Compound; System; Functional; Remark; Transition level above valence band of 4H-SiC (+1/0) [eV]; Transition level above valence band of 4H-SiC (0/-1) [eV]
V_Si near the interface of SiO₂ on the polar faces of 4H-SiC; 3.2 Å inside 4H-SiC from interface 1, where its Si face (0001) meets SiO₂, site bonded to 4 C; TASK; "one site in one model; a metastable level in HSE06; the defect moves or rebonds away from this site; the same calculation in HSE06 missed its lab check"; 1.90; 0.41